Simulation summary

We ran transition-state theory on optB88-vdW//r2SCAN+rVV10 on the reaction C6H13S* + H2O → HexSH + OH* at a full inhibitor layer of hexanethiol (bound by HexSH + OH* → C6H13S* + H2O; 4.2 per nm²) on amorphous HfO2 with 6.7 OH per nm² (1.19 nm² cell, gas at 10 Pa) (remark: r2SCAN+rVV10 missed its lab check on layers' densities and losses; one patch of a glass that a learned potential made; the loss may only thin the layer) and found that its log10 of the net rate per site in s⁻¹, ignoring competing reactions (150 °C) is -1.8, its log10 of the net rate per site in s⁻¹, ignoring competing reactions (250 °C) is -1.2, its log10 of the net rate per site in s⁻¹, ignoring competing reactions (350 °C) is -0.7 and its log10 of the net rate per site in s⁻¹, ignoring competing reactions (450 °C) is -0.4.

When the reaction C2H3O2* → C2H3O* + O* at a full inhibitor layer of acetic acid (bound by AcOH → C2H3O2* + ½ H2; 7.6 per nm²) on bare Ru(0001) slab (1.57 nm² cell) is calculated with transition-state theory on rev-vdW-DF2//r2SCAN+rVV10 (remark: r2SCAN+rVV10 missed its lab check on layers' densities and losses; faster ways of decomposing weren't searched; other bonds change too; the product can fall back, so it assumes a further step that takes 1 s; the products may lie far above their lowest places), the log10 of the net rate per site in s⁻¹, ignoring competing reactions (150 °C) is -24.0, the log10 of the net rate per site in s⁻¹, ignoring competing reactions (250 °C) is -19.4, the log10 of the net rate per site in s⁻¹, ignoring competing reactions (350 °C) is -16.3 and the log10 of the net rate per site in s⁻¹, ignoring competing reactions (450 °C) is -14.0.